Calculated properties

At the DFT (r2SCAN) level, a (11-24)-oriented hexagonal intermetallic PrZnGa surface (P6₃/mmc) shows a specific surface energy of 1.14 J/m^2.
According to DFT (r2SCAN), a (010)-oriented orthorhombic Ti₂BC surface (Cmcm) has a specific surface energy of 2.27 J/m^2.
According to r2SCAN+rVV10, a (221)-oriented cubic Cs₂HgAsI₆ surface (Fm-3m) has a specific surface energy of 0.20 J/m^2.
According to DFT (r2SCAN), a (11-21)-oriented surface of hexagonal Sc₆FeSb₂ (scandium iron antimonide) (P-62m) has a specific surface energy of 1.22 J/m^2.
According to DFT (r2SCAN), a (111)-oriented surface of monoclinic Pr₂Dy₃Si₄ (praseodymium dysprosium silicide) (P2₁/c) has a specific surface energy of 1.28 J/m^2.
At the DFT (r2SCAN) level, a (10-10)-oriented hexagonal Sr₃Co(CN)₃ surface (P6₃/m) (ISPIN = 1) shows a specific surface energy of 0.61 J/m^2.
According to DFT (r2SCAN), a (10-10)-oriented beta-germanium nitride surface (P6₃/m) (remark: may be polar) has a specific surface energy of 1.77 J/m^2.
At the r2SCAN+rVV10 level, a (11-23)-oriented surface of rhombohedral Mg₄ZnTe₅ (magnesium zinc telluride) (R3m) shows a specific surface energy of 0.54 J/m^2.